DFT results

Q: What does TM give for the La-Zn-Al compound LaZnAl (Imm2, #44) ((001) in-plane biaxial strain of +1%)?
A: The density of states N(E) averaged over approximately EF ± 0.2 eV is 0.511 states/eV per atom.

Q: What does DFT (r2SCAN) give for D022 WNi3?
A: The density of states N(E) averaged over approximately EF ± 0.2 eV is 0.644 states/eV per atom, the average electron speed at the Fermi level is 3.265 10⁵ m/s, the directionally averaged bare plasma frequency is 4.310 eV, the in-plane Drude plasma frequency is 4.953 eV, the orientationally averaged ρλ figure of merit is 9.886 10⁻¹⁶ Ω m² and the in-plane ρ0 × λ (⊥ c) is 7.557 10⁻¹⁶ Ω m².

Task: estimate the DFT-PBEsol result for Sn5Ge4Si (Imm2).
Answer: density of states N(E) averaged over approximately EF ± 0.2 eV 0.095 states/eV per atom

Task: estimate the DFT (r2SCAN) result for V6CN2 (P312, #149).
Answer: density of states N(E) averaged over approximately EF ± 0.2 eV 0.466 states/eV per atom

Q: What does optB88-vdW give for titanium copper germanide (Ti2CuGe) (P4/mmm, #123) ((001) in-plane biaxial strain of +0.5%)?
A: The density of states N(E) averaged over approximately EF ± 0.2 eV is 1.010 states/eV per atom, the average electron speed at the Fermi level is 2.485 10⁵ m/s, the strain energy per atom is 0.222 meV per atom and the average in-plane stress (tensile positive) is 0.510 GPa.

Q: What does TM give for ScCuPb (F-43m) (on the lattice of ScAuPb)?
A: The density of states N(E) averaged over approximately EF ± 0.2 eV is 0.208 states/eV per atom and the average electron speed at the Fermi level is 4.009 10⁵ m/s.

Task: estimate the hybrid DFT (HSE06) result for CoAsTe (Pmn21, #31).
Answer: density of states N(E) averaged over approximately EF ± 0.2 eV 0.073 states/eV per atom

Q: What does r²SCAN+SOC give for RuB (P-6m2)?
A: The density of states N(E) averaged over approximately EF ± 0.2 eV is 0.263 states/eV per atom.

Q: What does DFT-PBEsol give for strontium bismuth sulfide (SrBi2S6) (P-31m, #162) (+1% strain applied along the [1-100] axis)?
A: The density of states N(E) averaged over approximately EF ± 0.2 eV is 0.448 states/eV per atom, the strain energy per atom is 0.151 meV per atom and the σ_uniaxial (tensile > 0) is 0.134 GPa.

Q: What does DFT (LDA) give for Sn3SSe3Te2 (P3m1, #156) (keeping the Pt3SSe3Te2 lattice) (remark: doubtful: it relaxed to a cell whose proportions differ from the given one's by over 8%)?
A: The density of states N(E) averaged over approximately EF ± 0.2 eV is 0.340 states/eV per atom.

Task: estimate the rSCAN result for magnesium manganese silicide (MgMnSi) (P4/nmm, #129) (remark: not the ground state).
Answer: density of states N(E) averaged over approximately EF ± 0.2 eV 0.518 states/eV per atom, spin polarization ratio near the Fermi energy -25.80 % and maximum local spin moment 2.543 Bohr magnetons

Q: What does DFT-PBEsol give for nickel trifluoride (NiF3) (Pm-3m, #221) (keeping the TiF3 lattice) (remark: doubtful)?
A: The density of states N(E) averaged over approximately EF ± 0.2 eV is 1.499 states/eV per atom and the maximum local spin moment is 1.176 Bohr magnetons.